Simulation summary

Crystal; Symmetry; Case; Theory; Em for Ag vacancy migration (ML potential) [eV]; Ag vacancy migration barrier for 3D diffusion (machine-learning potential) [eV]
AgCuBr2; I-42d; ion: Ag, by: vacancy; the learned potential PET-MAD (on structures that it relaxed and DFT didn't); 0.09; 0.17
Ag2HfCl6; P-31m; ion: Ag, by: vacancy; the learned potential PET-MAD (on structures that it relaxed and DFT didn't); 0.13; 0.37